Simulation summary

Task: estimate the r²SCAN+rVV10 result for the lanthanum copper selenide La2CuSe4 (P21/m, no. 11).
Answer: density of states at the Fermi level 0.076 per eV per atom

Q: What does r2SCAN give for Eu3Ir4Ge4 (I-43m)?
A: The density of states at the Fermi level is 0.76 per eV per atom.

Task: estimate the r2SCAN result for the zirconium ruthenium zinc boride Zr2Ru5ZnB2 (P4/mbm, no. 127).
Answer: density of states at the Fermi level 0.71 per eV per atom

Q: What does r2SCAN give for SrAu2Ga2 (P4/nmm)?
A: The density of states at the Fermi level is 0.41 per eV per atom.

Q: What does r2SCAN give for Y3Cu6Sn5 intermetallic (Immm, no. 71)?
A: The density of states at the Fermi level is 0.26 per eV per atom.

Q: What does r2SCAN give for Ti4Rh5Ga intermetallic (P4/mmm, no. 123)?
A: The density of states at the Fermi level is 0.98 per eV per atom.

Q: What does r2SCAN give for Ba5InAl5 intermetallic (P-6m2, no. 187)?
A: The density of states at the Fermi level is 0.53 per eV per atom.

Task: estimate the r2SCAN result for CsPt2B2 (C2/m).
Answer: density of states at the Fermi level 0.19 per eV per atom

Task: estimate the r2SCAN result for tetragonal SnP.
Answer: density of states at the Fermi level 0.24 per eV per atom

Task: estimate the r2SCAN result for ZrPd9Sn2 intermetallic (P4/mmm, no. 123).
Answer: density of states at the Fermi level 0.21 per eV per atom

Task: estimate the r2SCAN result for the cobalt aluminum silicide Co4Al3Si (P4/mmm, no. 123).
Answer: density of states at the Fermi level 0.29 per eV per atom

Q: What does r2SCAN give for the platinum indium antimonide Pt6InSb (P4/mmm, no. 123)?
A: The density of states at the Fermi level is 0.35 per eV per atom.

Q: What does r2SCAN give for BaCu2Zn intermetallic (R-3m, no. 166)?
A: The density of states at the Fermi level is 0.60 per eV per atom.

Task: estimate the r²SCAN+rVV10 result for rock salt PuAs.
Answer: density of states at the Fermi level 0.19 per eV per atom

Task: estimate the r2SCAN result for LaNi3CuAl intermetallic (P2/m, no. 10).
Answer: density of states at the Fermi level 0.70 per eV per atom

Task: estimate the r2SCAN result for BaSn4 (Cmcm).
Answer: density of states at the Fermi level 0.49 per eV per atom

Q: What does r2SCAN give for Sr2Pt3GaSn4 intermetallic (P-4m2, no. 115)?
A: The density of states at the Fermi level is 0.39 per eV per atom.

Task: estimate the r2SCAN result for ScCoAl2 intermetallic (Cmcm, no. 63).
Answer: density of states at the Fermi level 0.68 per eV per atom

Q: What does r2SCAN give for NiPd4Cu4 (I4/mmm)?
A: The density of states at the Fermi level is 0.42 per eV per atom.

Task: estimate the r2SCAN result for Mg (Im-3m, no. 229).
Answer: density of states at the Fermi level 0.38 per eV per atom

Q: What does r2SCAN give for TiRh6In5 intermetallic (Cmmm, no. 65)?
A: The density of states at the Fermi level is 0.33 per eV per atom.

Task: estimate the r2SCAN result for C2 P1 S3 Y6 (C2/m, no. 12).
Answer: density of states at the Fermi level 0.16 per eV per atom

Task: estimate the r2SCAN result for CaPd4Cu2 intermetallic (I4/mmm, no. 139).
Answer: density of states at the Fermi level 0.32 per eV per atom

Q: What does r²SCAN+U give for the strontium yttrium nickel oxide SrYNiO4 (I4mm, no. 107)?
A: The density of states at the Fermi level is 0.12 per eV per atom.